Computed values

We ran DFT (LDA) on an orthorhombic WMo2(010) slab (Fmmm, No. 69) (film thickness 8.9 Å) and found that its calculated band gap is 0.00 eV.
We ran DFT (r2SCAN) on a rhombohedral InAlZnO4(11-20) slab (R3m, No. 160) (film thickness 4.9 Å) and found that its calculated band gap is 1.78 eV.
We ran DFT-PBEsol on a slab model of the (001) surface of HfO2 (t ≈ 8 Å, outermost Hf atoms replaced with Si) and found that its calculated band gap is 3.38 eV.
We ran DFT (r2SCAN) on tetragonal Ac2O2BrCl (P4mm, No. 99) and found that its calculated band gap is 4.85 eV.
When a monoclinic Tl3AsSe2S(010) slab (Cm, No. 8) (film thickness 4.8 Å) is calculated with HSE06@PBE, the calculated band gap is 2.62 eV.
We ran HSE06@PBE on a tetragonal Cs2HgO2(110) slab (I4/mmm, No. 139) (film thickness 6.4 Å) and found that its calculated band gap is 3.54 eV.
When the (0001) surface of A-type Y2O3 (P-3m1) (5.8 Å film) is calculated with HSE06@PBE, the calculated band gap is 5.64 eV. As measured, bulk Y2O3 (Ia-3) has a band gap of 5.5 eV.
When monoclinic Ba2MgInSiGe (Cm, No. 8) is calculated with DFT (r2SCAN), the calculated band gap is 0.00 eV.
When a trigonal ordered In0.5Ga0.5P(11-20) slab (P3m1, No. 156) (film thickness 4.0 Å) is calculated with DFT-PBEsol, the calculated band gap is 1.84 eV. Experimentally, bulk In0.5Ga0.5P (phase not stated) has a band gap of 1.8 eV.
When a rutile TiO2(110) slab (P4_2/mnm, No. 136) (film thickness 12.9 Å) is calculated with RPBE, the calculated band gap is 2.20 eV. Measurements on bulk TiO2 (rutile, P42/mnm) find a band gap of 3.0 eV.
When cubic ordered Sc0.75In0.25N (Pm-3m, No. 221) is calculated with DFT (r2SCAN), the calculated band gap is 0.83 eV.
When a monoclinic MgSiO3(100) slab (C2/m, No. 12) (film thickness 20.7 Å) is calculated with DFT-PBEsol, the calculated band gap is 3.32 eV. In experiments on bulk MgSiO3 (enstatite, Pbca), the band gap is 8.8 eV (300 K, normal-incidence specular reflectance).
When Cd6S5Se (Cm) is calculated with HSE06@PBE, the calculated band gap is 1.90 eV.
We ran DFT (LDA) on cubic perovskite KCdF3 and found that its calculated band gap is 2.78 eV.
When cubic Ag2O (Pn-3m, No. 224) is calculated with HSE06+D3(BJ), the calculated band gap is 1.20 eV. Measurements on it find a band gap of 1.2 eV.
When trigonal Mg6SeS5 (P31m, No. 157) is calculated with DFT-PBEsol, the calculated band gap is 3.14 eV.